Simulation summary

one Sn atom on free-standing monolayer 1T-SnS2 with two S vacancies, one in each face and as close as they can be was studied in r2SCAN+rVV10 (remark: not checked against measurements), where its barrier to pass through the sheet from its deepest site equals 2.08 eV.
Cl substituting for Al at the Σ5 (310)[001] symmetric tilt grain boundary in L12 Al3Sc (1.89 solute atoms per nm²) was studied in r2SCAN meta-GGA, where its shortest Cl-Al distance equals 2.25 Å, its shortest Cl-Sc distance equals 2.58 Å and its expansion normal to the boundary, relative to the clean one equals 0.11 Å.
The reaction O-AlMeCl* + H2O → O-AlCl(OH)* + CH4 (co-reactant's ligand exchange; following O-H* + AlMe2Cl → O-AlMeCl* + CH4; the grafted Al is bonded to one O and one OH of the surface) on OH-covered a-InGaZnO₄ with 6.9 OH nm⁻² (1.16 nm² cell) was studied in ωB97M-V//r2SCAN+rVV10 (remark: r2SCAN+rVV10 missed its lab check on barriers; a higher saddle may lie on the way; one patch of a glass that a learned potential made; other bonds change too; the barrier may be largely the molecule's release from another site), where its activation barrier (from the adsorbed state) equals 1.27 eV, its transition-state energy (relative to the separated reactants) equals 0.36 eV, its reverse barrier (from the adsorbed products) equals 2.09 eV and its overall barrier (largest rise from any state to a later one, desorption included) equals 1.43 eV.
Acetone adsorbed on amorphous SiO₂ film surface with an areal OH density of 4.1/nm² (1.45 nm² cell) was studied in ωB97M-V//r2SCAN+rVV10 (remark: not checked against measurements; one patch of a glass that a learned potential made; the slab has a lower form), where its molecular adsorption energy (negative if bound) equals -1.14 eV.
The reaction Hf(NMe2)4 → HfC8H24N4(H)* (in which the surface's O-H bond parts, with what it took from the surface in brackets; Hf(NMe2)4 = tetrakis(dimethylamido)hafnium) at a full inhibitor layer of butylamine (bound by BuNH2 + OH* → C4H10N* + H2O; 4.2 per nm²), less one molecule per cell, on amorphous HfO2 with 6.7 OH per nm² (1.19 nm² cell, gas at 10 Pa) was studied in transition-state theory on optB88-vdW//r2SCAN+rVV10 (remark: not checked against measurements; from a constrained structure, not a true saddle; one patch of a glass that a learned potential made; the top may be a constrained point on the way into the layer; with estimated vibrations), where its log10 of the rate constant of the reaction from the adsorbed state in s⁻¹ (250 °C) equals -1.9.
Within r2SCAN meta-GGA, a Sc–vacancy defect pair (ScGa–VN) in wurtzite GaN (P6₃mc) (net spin 0 μB at charge +3 and 1 μB at charge +2, in a metastable form at charge +3) (remark: the pair isn't bound at some charges; one charge would lose its carrier to a band; such values missed their lab check) is found to have an emission width at 0 K (electron capture at charge +3) of 0.37 eV.
V_O defect in the interface region of a-SiO₂ on a-InGaZnO₄ (1.2 Å into the amorphous InGaZnO4 from interface 2, total charge +2, reaction: H in the O vacancy + H on a nearby anion → the vacancy + H2) was studied in HISS + transition-state theory with a kT/h prefactor (remark: one path at one site in one model; the bonds that change differ from those named; an end point may not be fully relaxed; may include a change elsewhere in the stack; more than one step, with one saddle converged; the reactants have a lower arrangement; not checked against measurements), where its log10 of the zero-point-corrected forward rate per second (at 125 °C) equals 2.3 and its log10 of the zero-point-corrected forward rate per second (at 400 °C) equals 6.9.
Within r2SCAN meta-GGA, V_O defect in the interface region of a-HfO₂ on a-InGaZn₄O₇ (4.0 Å into the amorphous InGaZn4O7 from interface 1, at a site bonded to 1 In + 3 Zn) (remark: one site in one model; one charge is only metastable; the glass itself may hold the carrier; a nearby site is lower; a lower state of another sort isn't counted; not converged with the cell's size; a lower structure may be missing; the same calculation in HSE06 missed its lab check) is found to have a transition level above valence band of amorphous InGaZn4O7 (+2/+1) of 1.99 eV and a transition level above valence band of amorphous InGaZn4O7 (+2/0) of 1.57 eV.
the gas-phase dissociative ionization e⁻ + InMe2(vinyl) → InMe(vinyl) + CH3⁺ + 2 e⁻ was studied in r2SCAN-D4//ωB97X-D3(BJ) (remark: not checked against measurements), where its thermochemical threshold energy at 0 K equals 12.58 eV.
Within ωB97M-V//PBE0-D3(BJ), the gas-phase reaction WF(OH)5 → W(OH)5 + F is found to have a bond dissociation enthalpy at 298 K of 423.6 kJ/mol, a Gibbs energy of reaction at 298 K and 1 bar of 379 kJ/mol, a Gibbs energy of reaction at 500 K and 1 bar of 350 kJ/mol and a Gibbs energy of reaction at 700 K and 1 bar of 321 kJ/mol.
Within r2SCAN-D4//ωB97X-D3(BJ), the gas-phase dissociative electron attachment e⁻ + Ru(allyl)2 → Ru(allyl) + allyl⁻ (remark: not checked against measurements; a ground state's spin is unsure) is found to have a thermochemical threshold energy at 0 K of 2.81 eV.
One HCl molecule in CH₂-bridged OSG (SiCOH) with CH₂ at 25% of the bridging sites (modeled as Si₃₂C₁₆O₄₈H₃₂) (at one cell's bottleneck, in a ring of 9 Si, 3 C and 6 O atoms, centred 0.81 Å from the nearest atom of the undisturbed glass, closest contact H to O 1.61 Å) was studied in PBE0-D3(BJ) on r2SCAN+rVV10 geometries (remark: not checked against measurements; the glass is a bond-switching model; the top is approximate, as no saddle converged), where its barrier to permeation (highest point of the easiest path through the glass, relative to the free gas) equals 1.07 eV and its barrier to diffusion (highest point of the easiest path through the glass, relative to the lowest site) equals 1.54 eV.
An O atom (bonded to 2 In, 1 Ga and 1 Zn; 3.84 Å from the defect) at an O vacancy (charge 0; the missing O was bonded to 1 In and 3 Zn; nearest metals In at 1.7 Å, Zn at 2.0 Å, Zn at 2.3 Å, Zn at 2.5 Å and Zn at 3.4 Å) in a-In–Ga–Zn–O with cation ratio In:Ga:Zn = 3:1:2 was studied in LAK on r2SCAN geometries (remark: such values missed their lab check; a learned potential made the glass; it may ionize in a larger cell), where its quadrupole coupling C_Q of ¹⁷O equals 2.91 MHz.
gaseous TaHCl2⁺ (doublet, cation of: dichlorohydridotantalum) was studied in ωB97X-D3(BJ), where its harmonic wavenumber (mode 1 of 6 in ascending order) equals 97 cm-1, its harmonic wavenumber (mode 2 of 6 in ascending order) equals 289 cm-1, its harmonic wavenumber (mode 3 of 6 in ascending order) equals 456 cm-1, its harmonic wavenumber (mode 4 of 6 in ascending order) equals 478 cm-1, its harmonic wavenumber (mode 5 of 6 in ascending order) equals 620 cm-1 and its harmonic wavenumber (mode 6 of 6 in ascending order) equals 2016 cm-1.
Within r2SCAN + Landauer transport, the Σ93 (825)[11-2] symmetric tilt grain boundary in fcc Al (remark: this method missed its lab check) is found to have a specific resistance of 0.361 fΩ m², a mean electron reflection probability of 33.5 % and a Landauer conductance per area of 0.9303 ×10¹⁵ S/m².
gaseous SeOBr2 (name: dibromooxoselenium) was studied in PBE0-D3(BJ)//ωB97X-D3(BJ) (remark: not checked against measurements), where its vertical ionization energy equals 10.42 eV, its adiabatic ionization energy equals 10.27 eV, its vertical electron affinity equals 1.42 eV, its adiabatic electron affinity equals 2.98 eV and its anion vertical detachment energy equals 4.37 eV.
Within r2SCAN+rVV10//rev-vdW-DF2, the reaction cyclo[CH(SiI)CHCHCHCH]* → (Cp)* + SiI* on Si-terminated Mo3Si(110) (remark: the same calculation in rev-vdW-DF2 missed its lab check; the barrier may be far too high, as the path may not begin at the reactant's lowest pose; no saddle was found on the path) is found to have an energy of the proposed path's top above the adsorbed reactant of 0.64 eV.
Within r2SCAN+rVV10, a free-standing (010) film of 8 cation layers cut from non-polar orthorhombic (Pbcn) Hf0.5Zr0.5O2 (indexed on a 4.9 × 5.7 × 5.2 Å cell, Hf and Zr in alternate planes, bare) (remark: not checked against measurements) is found to have a mean cation Bader charge in cation layer 1 (counted from the face with the higher vacuum level) of 2.60 e, a mean cation Bader charge in cation layer 2 (counted from the face with the higher vacuum level) of 2.67 e, a mean cation Bader charge in cation layer 3 (counted from the face with the higher vacuum level) of 2.68 e, a mean cation Bader charge in cation layer 4 (counted from the face with the higher vacuum level) of 2.68 e, a mean cation Bader charge in cation layer 5 (counted from the face with the higher vacuum level) of 2.68 e and a mean cation Bader charge in cation layer 6 (counted from the face with the higher vacuum level) of 2.68 e.
Within B3LYP-D4/C-PCM with no outer waters, aqueous [MnCl2(OH)(H2O)]⁻ (tetrahedral, sextet) is found to have a highest harmonic wavenumber of 3823 cm-1.
Within LAK on r2SCAN geometries, an O atom (bonded to 2 In and 1 Ga; 3.54 Å from the defect) at an O vacancy holding two H (charge +2; as one H on metal and a hydroxyl; the missing O was bonded to 2 In and 1 Ga; nearest metals Ga at 1.9 Å, In at 2.3 Å, In at 2.3 Å, Ga at 3.6 Å and In at 3.7 Å) in amorphous In-Ga oxide (In:Ga = 1:1) (remark: such values missed their lab check; a learned potential made the glass) is found to have a quadrupole coupling C_Q of ¹⁷O of 5.00 MHz.
Within HSE06 on r2SCAN geometries, an O atom (bonded to 2 In, 1 Ga and 1 Zn at 1.82 to 2.27 Å) in a-In–Ga–Zn–O with cation ratio In:Ga:Zn = 1:1:2 (defect-free, quenched sample 2) (remark: such values missed their lab check; a learned potential made the glass) is found to have a quadrupole coupling C_Q of ¹⁷O of -3.14 MHz.
one Ne atom on free-standing monolayer 1T-HfS2 with one S vacancy in the upper face was studied in transition-state theory on r2SCAN+rVV10 (remark: not checked against measurements; rough, by a factor of ten or more; no tunnelling), where its log10 of the rate of crossing the barrier through the sheet in s⁻¹ (per opening, from the gas at 1 bar, 25 °C) equals -53.9, its log10 of the prefactor for crossing the barrier through the sheet in s⁻¹ (per opening, from the gas at 1 bar, 25 °C) equals 5.6, its log10 of the rate of crossing the barrier through the sheet in s⁻¹ (per opening, from the gas at 1 bar, 400 °C) equals -20.5 and its log10 of the prefactor for crossing the barrier through the sheet in s⁻¹ (per opening, from the gas at 1 bar, 400 °C) equals 5.8.
the aqueous conversion of [Co(OH)(H2O)5]⁺ (octahedral, quartet) to [Co(OH)(H2O)4]⁺ (trigonal bipyramidal, quartet) (balanced by liquid water) was studied in r2SCAN-D4/SMD//B3LYP-D4 with no outer waters (remark: not checked against measurements), where its standard Gibbs energy change at 25 °C equals 4.6 kJ/mol.
a parallel-stacked heterobilayer of SnS₂ on ZrS₂ switched from AbC AbC to AbC BcA by interlayer sliding (sites lettered from the bottom, anions in capitals, strained to a common lattice) was studied in r2SCAN+rVV10 (remark: not checked against measurements), where its lattice constant equals 3.666 Å, its biaxial strain of the ZrS2 layer equals -0.30 %, its biaxial strain of the SnS2 layer equals 0.29 %, its change in the electrostatic potential step (vacuum above minus below) equals -31.8 mV, its switchable 2D polarization (half the magnitude of the change in the vertical dipole per area) equals 0.141 pC/m and its interlayer binding energy (in AbC AbC stacking) equals 16.36 meV/Å².
Within r2SCAN with HSE06 band edges, Mo on Zr's site in ZrO2 (Pca21) (remark: less sure for a partly filled d or f shell; the host's gap may be too narrow) is found to have a transition level above valence band (+2/+1) of 2.48 eV, a transition level below conduction band (+2/+1) of 3.01 eV, a transition level above valence band (+1/0) of 2.73 eV, a transition level below conduction band (+1/0) of 2.77 eV, a transition level above valence band (0/-1) of 3.95 eV and a transition level below conduction band (0/-1) of 1.55 eV.
Within r2SCAN meta-GGA, chlorine incorporated in place of oxygen in an amorphous In-Zn-O network (In-to-Zn ratio of 1 to 2) (charge +1, as a chloride ion, with Cl bonded to Zn at 2.28 Å, Zn at 2.37 Å, In at 2.93 Å) (remark: a learned potential made the glass) is found to have a highest harmonic wavenumber of the defect's atoms, with the host held of 266 cm-1 and a Bader charge of that Cl of -0.68 e.
Within r2SCAN meta-GGA, an Au interstitial (Auᵢ) in AlAu (P2₁/m) (cell with β = 92°) (remark: this method missed its lab check on diffusion in compounds) is found to have a migration barrier (across (100)) of 0.99 eV, an activation energy of diffusion, formation plus migration (across (100), stoichiometric crystal at 300 °C) of 2.82 eV, a migration barrier (along b) of 0.45 eV, an activation energy of diffusion, formation plus migration (along b, stoichiometric crystal at 300 °C) of 2.29 eV, a migration barrier counted from the lowest metastable state on its path (along b) of 0.35 eV and a migration barrier (across (001)) of 1.05 eV.
Within CCSD(T)//PBE0-D3(BJ), the gas-phase reaction RuI3 + NH3 → RuI2(NH2) + HI (remark: not checked against measurements; the saddle lies below the separated products; the program warned about an electronic state; the products need a change of spin; the barrier from the reactants' complex may be much higher) is found to have an activation enthalpy at 298 K (one step, from separated reactants) of 64.0 kJ/mol.
As on C's site next to O on C's site in C (Fd-3m) (in its lowest form at each charge) was studied in HSE06 hybrid DFT (remark: the pair may not be bound), where its lowest principal value of the elastic dipole (positive if it expands the crystal) (charge +2, Fermi level at the valence band top) equals 24.1 eV, its middle principal value of the elastic dipole (positive if it expands the crystal) (charge +2, Fermi level at the valence band top) equals 35.7 eV and its highest principal value of the elastic dipole (positive if it expands the crystal) (charge +2, Fermi level at the valence band top) equals 55.8 eV.
the aqueous cleavage of the Si-N bond of Si(OH)3-NH2 (a cluster model of silicon nitride) by acetic acid (3 further explicit waters, etchant at 1 mol/L, associative path) was studied in PBE0-D3(BJ)/SMD//B3LYP-D4 (remark: this method missed its lab check), where its Gibbs energy of the reactant complex relative to the separated reactants (25 °C) equals -3.0 kJ/mol, its Gibbs energy of the first transition state relative to the separated reactants (Si-O forms, 25 °C) equals 10.2 kJ/mol, its Gibbs energy of the intermediate relative to the separated reactants (adduct, 25 °C) equals -14.7 kJ/mol, its Gibbs energy of the second transition state relative to the separated reactants (Si-N breaks, 25 °C) equals 17.7 kJ/mol and its Gibbs energy of the product complex relative to the separated reactants (25 °C) equals -19.3 kJ/mol.
Within DD-r2SCAN, Tc on Ga's site in CuAu-I ordered InGaAs2 (P-4m2) (net spin 1 μB at charge +1 and 0 μB at charge 0) is found to have a mass-weighted displacement ΔQ between the charge states (+1/0) of 1.14 amu^½ Å and a largest displacement of an atom between the charge states (+1/0) of 0.03 Å.
LuNiGa2 (Cmcm) (r2SCAN structure, axes a < c < b) was studied in LAK, where its ballistic conductance per area (across the (111) plane) equals 0.514 ×10¹⁵ S/m².